Simulation summary

[PBEsol+DMFT] HfNbSe₃Te [Pm, monoclinic]: largest lasting moment of a d shell in the paramagnet = 0.338 μB, largest instantaneous moment of a d shell = 1.744 μB, mass enhancement of the quasiparticles = 1.161
[PBEsol+DMFT] orthorhombic CuO₂Sr, under uniaxial strain of -1% in the [010] direction: largest lasting moment of a d shell in the paramagnet = 0.926 μB, largest instantaneous moment of a d shell = 0.972 μB